{"formula": "PdAuAgIn", "sg": "I-4m2, tetragonal", "case": "(100) in-plane biaxial strain of -1.2%", "xc": "SevenNet-0 (machine-learned potential)", "remark": "without LO-TO splitting", "top optical phonon [cm-1]": 137}